First-principles data

Q: What does HSE06 give for MgAgSb (space group I-4c2) (temperature: 300)?
A: The 4ph share of the total scattering rate of heat-carrying phonons at 300 K (HSE06 phonon BTE) is 26.2 % and the phonon mean free path at 50% cumulative lattice thermal conductivity at 300 K (BTE, HSE06) is 6.5 nm.

Q: What does r2SCAN with the gap of HSE06, with independent particles give for BiMgSiBO6 (space group P21/c)?
A: The maximum principal long-wavelength index of refraction is 1.97 and the effective single-oscillator energy is 9.5 eV.